Simulation summary

## LaN$_{2}$OTa [Fmm2, orthorhombic]
MACE-MPA-0 (machine-learned potential) results
remark: without LO-TO splitting
highest Γ-point phonon frequency: 913 1/cm